- ScB3P4 (R3m), at 3 GPa: BLYP density of states within about 0.2 eV of the Fermi level 0.508 states/eV per atom
- CGeSi10 (Cm): MACE-MPA-0 (machine-learned potential) (remark: without LO-TO splitting) highest zone-center phonon 517 cm-1
- Co₉NbTa₂ (P3̄m1), under biaxial strain of +2% in the (101̄0) plane, other dimensions fixed: DFT (PBE) mean distance to the nearest neighbour 2.581 Å, shortest distance from Ta to its first shell of neighbours 2.581 Å, longest distance from Ta to its first shell of neighbours 2.619 Å
- GeSiN₂O (Cm), under biaxial strain of +2% in the (001) plane, other dimensions fixed: DFT (PBEsol) hole mass (harmonic mean over directions) 2.165 m_e, mean in-plane stress, positive in tension 6.067 GPa